CuCl2 [C2/m, no. 12] / GGA-PBE / theoretical density: 2.66 g/cc / formation energy with respect to competing phases: -139 meV/atom / atomisation energy per atom: 2.69 eV/atom [observed: CuCl2 (phase not stated): density = 3.4 g/cm³ (monoclinic)]
CuUO4 [P2_1/c, no. 14] / r²SCAN / theoretical density: 7.72 g/cc / formation energy with respect to competing phases: 6 meV/atom / atomisation energy per atom: 5.86 eV/atom
NaCu6Sn2 [P4/mmm, no. 123] / r²SCAN / theoretical density: 6.97 g/cc / formation energy with respect to competing phases: 75 meV/atom / atomisation energy per atom: 3.43 eV/atom / density of states at the Fermi level: 0.45 per eV per atom
CdFeCl4 [P-42c, no. 112] / r²SCAN+U / theoretical density: 2.97 g/cc / formation energy with respect to competing phases: 86 meV/atom
α-MoB2 / r²SCAN / theoretical density: 7.45 g/cc / atomisation energy per atom: 6.28 eV/atom / density of states at the Fermi level: 0.49 per eV per atom [observed: density = 7.78 g/cm³ (hexagonal, theoretical density), cohesive energy = 6.55 eV per atom (hexagonal, atomization energy from thermochemical data at 298 K)]
LiZnSb [F-43m, no. 216] / r²SCAN / theoretical density: 5.27 g/cc / formation energy with respect to competing phases: -47 meV/atom [observed: LiZnSb (GaGeLi type, P63mc): density = 5.222 g/cm³]
AcIr2Be2 [Fddd] / GGA-PBE / theoretical density: 11.87 g/cc / atomisation energy per atom: 5.74 eV/atom / density of states at the Fermi level: 0.38 per eV per atom
KGe2N3 [Pbcn] / r²SCAN / theoretical density: 4.80 g/cc / formation energy with respect to competing phases: 43 meV/atom / atomisation energy per atom: 4.09 eV/atom
LaScSe3 [Pnma, no. 62] / r²SCAN / theoretical density: 5.66 g/cc / formation energy with respect to competing phases: 31 meV/atom / atomisation energy per atom: 5.26 eV/atom
CoAlO2(OH)2 [Pmc2_1, no. 26] / r²SCAN+rVV10 / theoretical density: 4.01 g/cc / formation energy with respect to competing phases: 22 meV/atom / atomisation energy per atom: 5.00 eV/atom
Fe3VO6 [R32] / r²SCAN+U / theoretical density: 5.14 g/cc / formation energy with respect to competing phases: 12 meV/atom
Rh3Sn2Ge2 [I2_13, no. 199] / r²SCAN / theoretical density: 9.16 g/cc / atomisation energy per atom: 4.62 eV/atom / density of states at the Fermi level: 0.467 per eV per atom
NaBaMn2O6 [P6_3/mmc, no. 194] / r²SCAN+U / theoretical density: 5.04 g/cc
elpasolite Cs2KTbCl6 / r²SCAN0 / theoretical density: 3.20 g/cc / formation energy with respect to competing phases: 10 meV/atom
TaVC2 [R-3m, no. 166] / r²SCAN / theoretical density: 10.48 g/cc / formation energy with respect to competing phases: 62 meV/atom / density of states at the Fermi level: 0.35 per eV per atom
KAgNpS3 [Cmcm, no. 63] / r²SCAN / theoretical density: 5.28 g/cc / atomisation energy per atom: 4.28 eV/atom
LuAcCl6 [P3, no. 143] / r²SCAN+rVV10 / theoretical density: 4.78 g/cc / formation energy with respect to competing phases: 79 meV/atom / atomisation energy per atom: 4.75 eV/atom
SrTeO3 [P213] / r²SCAN / theoretical density: 4.87 g/cc / formation energy with respect to competing phases: 40 meV/atom / atomisation energy per atom: 4.58 eV/atom [observed: SrTeO3 (phase not stated): density = 4.82 g/cm³]
LuTi2B6 [P6/mmm, no. 191] / r²SCAN / theoretical density: 6.66 g/cc / formation energy with respect to competing phases: 10 meV/atom / atomisation energy per atom: 6.64 eV/atom / density of states at the Fermi level: 0.17 per eV per atom
NaTaSe3 [Pnma, no. 62], NSP calculation / r²SCAN / theoretical density: 6.01 g/cc / atomisation energy per atom: 4.33 eV/atom
PbB6O4N4 [C2, no. 5] / r²SCAN / theoretical density: 4.03 g/cc / formation energy with respect to competing phases: 32 meV/atom / atomisation energy per atom: 6.46 eV/atom
SiC [Pmn2_1, no. 31] / GGA-PBE / theoretical density: 3.11 g/cc / formation energy with respect to competing phases: 52 meV/atom / atomisation energy per atom: 6.36 eV/atom [observed: SiC (mixed 4H and 6H, P63mc): density = 3.21 g/cm³ (ceramic, sintered with 1.5 wt% C added, about 0.6 wt% O in powder); SiC (phase not stated): cohesive energy = 6.14 eV per atom (heat of vaporization)]
Li6Zn4O7 [R3] / r²SCAN / theoretical density: 4.06 g/cc / formation energy with respect to competing phases: 39 meV/atom / atomisation energy per atom: 3.87 eV/atom
YbRhAs [P-62m, no. 189] / r²SCAN / theoretical density: 10.76 g/cc / atomisation energy per atom: 4.57 eV/atom / density of states at the Fermi level: 1.62 per eV per atom
Pr3Tm3AuBi2 [P-62m, no. 189] / r²SCAN / theoretical density: 9.51 g/cc / density of states at the Fermi level: 0.762 per eV per atom
Sn2P2S6 [R-3, no. 148] / r²SCAN+rVV10 / theoretical density: 3.39 g/cc / formation energy with respect to competing phases: 65 meV/atom / atomisation energy per atom: 3.61 eV/atom [observed: Sn2P2S6 (monoclinic, second modification): density = 3.56 g/cm³]
Cs2LiMnCl6 [I4/mmm, no. 139] / r²SCAN+U / theoretical density: 3.34 g/cc / formation energy with respect to competing phases: 11 meV/atom
AgCoF3 [Pnma, no. 62] / r²SCAN+U / theoretical density: 5.91 g/cc
Mn2AsO6 [P1, no. 1] / r²SCAN+U / theoretical density: 4.91 g/cc
RbOH [Amm2, no. 38] / r²SCAN+rVV10 / theoretical density: 3.62 g/cc / formation energy with respect to competing phases: 34 meV/atom / atomisation energy per atom: 3.43 eV/atom [observed: RbOH (P21/m): density = 3.2 g/cm³ (298 K)]
Na2FeO3 [P-1, no. 2] / r²SCAN+U / theoretical density: 3.84 g/cc
Rb2MgAu4Te4 [C222, no. 21] / r²SCAN+rVV10 / theoretical density: 6.91 g/cc / atomisation energy per atom: 3.14 eV/atom